DFT results

DFT (r2SCAN) run on AuPd3Sn2 [P-3m1, no. 164] finished: mean atomic volume = 17 A^3/atom
r2SCAN+rVV10, harmonic run on BiS3Sb [Pnma, no. 62] finished: lowest Γ-point optical phonon frequency (r2SCAN, negative if imaginary) = 22 1/cm, highest Γ-point phonon frequency without LO-TO splitting (r2SCAN) = 327 1/cm, ω_min at cell-doubling q-points (r2SCAN, negative if imaginary) = 16 1/cm, max. imag. phonon freq. (r2SCAN, listed as negative, 0 if none) = 0 1/cm, highest phonon frequency calculated with r2SCAN = 333 1/cm, avg. phonon freq. (DFT, r2SCAN) = 163 1/cm
r2SCAN+rVV10 run on K2Ga4O7 [P21/c], (001) surface finished: semi-local DFT ionization potential (IP) = 6.09 eV, E_vac − E_CBM (semilocal DFT) = 2.86 eV
a search for hops corrected in HSE06 (with a learned potential, which alone relaxed some or all structures) run on AlO4V [P-1, no. 2] finished: HSE06 migration barrier of interstitial Cu along the lowest-energy path = 1.413 eV
hybrid DFT (HSE06) run on F6PdSn [R-3, no. 148] finished: theoretical smallest valence-to-conduction band separation at the same k-point = 4.29 eV, theoretical fundamental gap including spin–orbit effects = 4.15 eV
DFT (r2SCAN) run on P12Ru19Sr5 [P-62m, no. 189] finished: ΔH_f = -0.7 eV/atom
r2SCAN+rVV10 run on GeSb2Se4 [R3m, no. 160], (11-20) facet finished: surface energy σ = 0.5 J m⁻²
DFT (r2SCAN) run on Nb5Ta2W5 [C2/m, no. 12] finished: ΔH_f = 0.0 eV/atom